UAl4 (Imma): theory against experiment

Formation energy
- calculated, r²SCAN: -0.229 eV/atom
- calculated, GGA-PBE: -0.114 eV/atom
- expt.: -31 kcal/mol, or -0.269 eV/atom (formation enthalpy, 298 K)

Density
- calculated, GGA-PBE: 6.11 g/cm³
- calculated, r²SCAN: 6.04 g/cm³
- expt.: 6.2 g/cm³ (theoretical density)
- expt.: 6 g/cm³ (293 K)